compound & space group & theory & result \\
\hline
BeSO4 & I-43d & G0W0 with the Bethe-Salpeter equation (from r²SCAN) & calculated optical bandgap at the G0W0/BSE level 9.27 eV; lowest direct excitonic transition energy from G₀W₀ and the Bethe–Salpeter equation 9.32 eV; calculated excitonic binding energy entering the optical bandgap 1.34 eV \\
MnCl$_2$ & Pn$\bar{3}$m & r²SCAN+U & calculated E$_{gap}$ 4.69 eV \\
double perovskite K$_2$LiScF$_6$ & - & the Bethe-Salpeter equation (on r²SCAN's bands) & BSE-calculated electron–hole binding energy of the lowest-lying spin-singlet exciton 3.438 eV; splitting between the lowest singlet and the lowest bright exciton 355 meV; total oscillator strength f$_{tot}$ of the first bright exciton 0.91 per nm³; f$_{osc}$ (first bright exciton, optimal polarization) 0.9 per nm³; exciton singlet–triplet splitting 217.6 meV \\
CsHgAs & P4/nmm & r²SCAN+rVV10 & atomic volume 31.5 A^3/atom \\